DFT results

With PBEsol ΔSCF on r2SCAN+rVV10 geometries, we obtain for a C atom (in C2H6B; bonded to 3 H and B) of reacted BMe3 (split into C2H6B (on Ir) and CH3 (on Ir)) on Ir(111) (clean surface) (adsorbate coverage of 0.98 per nm²) (remark: not checked against measurements; other products may be lower) a core-level C 1s binding-energy shift (relative to C bonded to 3 H and B in gaseous BMe3, after adding the adsorbate-free surface's work function) of -1.34 eV. Calculations on a C atom (in C3H9Si; bonded to 3 H and Si; one of 3 alike) of reacted SiMe3Cl (split into C3H9Si (on O) and Cl (with no bond to the surface)) on Ge(100)-(2×1) with every dimer capped by one OH and one H, the OH groups aligned on one side of the row (adsorbate coverage of 0.78 per nm²) with r2SCAN ΔSCF on r2SCAN+rVV10 geometries (remark: not checked against measurements; other products may be lower) yield a core-level C 1s binding-energy shift (relative to C bonded to 3 H and Si in gaseous SiMe3Cl) of -1.02 eV, an initial-state part of the C 1s shift (relative to C bonded to 3 H and Si in gaseous SiMe3Cl) of 0.11 eV and a final-state (screening) part of the C 1s shift (relative to C bonded to 3 H and Si in gaseous SiMe3Cl) of -1.13 eV. Calculations on a C atom (in a molecule with no bond to the surface; bonded to 3 H and C; C-C 1.52 Å) of intact adsorbed Hf(NEtMe)4 on low-cristobalite SiO2 (101) facet terminated by single silanols at 4.9/nm² (adsorbate coverage of 0.61 per nm²) with PBEsol ΔSCF on r2SCAN+rVV10 geometries (remark: not checked against measurements; at best metastable, as a reacted form is lower) yield a core-level C 1s binding-energy shift (relative to C bonded to 3 H and C in gaseous Hf(NEtMe)4) of 0.26 eV. With r2SCAN ΔSCF on r2SCAN+rVV10 geometries, we obtain for a C atom (bonded to H, 2 C and Pt; one of 2 alike) of intact adsorbed Pt(MeCp)Me3 on Ru(0001) slab with an ordered (2×2) overlayer of O adatoms in threefold hcp positions (¼ monolayer) (adsorbate coverage of 0.99 per nm²) (remark: not checked against measurements; partly dissociated, with a bond stretched by over 18%) a core-level C 1s binding-energy shift (relative to C bonded to H, 2 C and Pt in gaseous Pt(MeCp)Me3, 1.43, 1.43 and 2.33 Å from its heavy neighbours, after adding the adsorbate-free surface's work function) of -0.74 eV, an initial-state part of the C 1s shift (relative to C bonded to H, 2 C and Pt in gaseous Pt(MeCp)Me3, 1.43, 1.43 and 2.33 Å from its heavy neighbours, after adding the adsorbate-free surface's work function) of 1.16 eV and a final-state (screening) part of the C 1s shift (relative to C bonded to H, 2 C and Pt in gaseous Pt(MeCp)Me3, 1.43, 1.43 and 2.33 Å from its heavy neighbours, after adding the adsorbate-free surface's work function) of -1.90 eV. Calculations on a C atom (bonded to 3 H and In; one of 2 alike) of intact adsorbed InMe3 on bare β-Si3N4(0001) (coverage 0.67 per nm²) with HSE06 ΔSCF on r2SCAN+rVV10 geometries (remark: not checked against measurements; the surface is metastable, as it has a lower form; partly dissociated, with a bond stretched by over 18%; at best metastable, as a reacted form is lower) yield a core-level C 1s binding-energy shift (relative to C bonded to 3 H and In in gaseous InMe3) of 0.08 eV. With HSE06 ΔSCF on r2SCAN+rVV10 geometries, we obtain for a C atom (bonded to 2 H, C and Al, and to Hf of the surface) of intact adsorbed AlEt3 on hydroxyl-covered monoclinic HfO2(-111) with OH densities of 2.3 nm⁻² (terminal) and 2.3 nm⁻² (bridging) (adsorbate coverage of 0.76 per nm²) (remark: not checked against measurements; a bond of the surface opens) a core-level C 1s binding-energy shift (relative to C bonded to 2 H, C and Al in gaseous AlEt3) of -0.68 eV. With HSE06 ΔSCF on r2SCAN+rVV10 geometries, we obtain for a C atom (in C2HF3O2; bonded to 3 F and C) of reacted CF3COOH (inserted into a surface Si-Si bond) on H–Si(100)(2×1) with one Si–H bond per dimer atom (adsorbate coverage of 0.85 per nm²) (remark: not checked against measurements; other products may be lower; less sure, as electrons probably drifted into a level that the hole pulls down) a core-level C 1s binding-energy shift (relative to C bonded to 3 F and C in gaseous CF3COOH) of -2.38 eV. Calculations on a C atom (in C8H10O2Ru; bonded to 3 H and C; one of 2 alike) of the adsorbed product of the step Ru(dmbd)(CO)3 → Ru(dmbd)(CO)2* + CO* (dmbd = 2,3-dimethylbutadiene) on bare Mo(110) (coverage 0.89 per nm²) with r2SCAN ΔSCF on r2SCAN+rVV10 geometries (remark: not checked against measurements; the product may have lower forms; a charge-transfer final state, so the main line may lie higher) yield a core-level C 1s binding-energy shift (relative to C bonded to 3 H and C in gaseous Ru(dmbd)(CO)3, after adding the adsorbate-free surface's work function) of -1.44 eV and a final-state (screening) part of the C 1s shift (relative to C bonded to 3 H and C in gaseous Ru(dmbd)(CO)3, after adding the adsorbate-free surface's work function) of -1.59 eV.